Computed values

orthorhombic MgCaO2 [#59], (001)-plane biaxial strain: +2.4%, cell clamped out of plane by DFT (PBEsol) (remark: without LO-TO splitting) => highest zone-center phonon 506 cm-1
orthorhombic IBr [#63], in the ICl lattice by HSE06+D3 (remark: without LO-TO splitting) => highest zone-center phonon 192 cm-1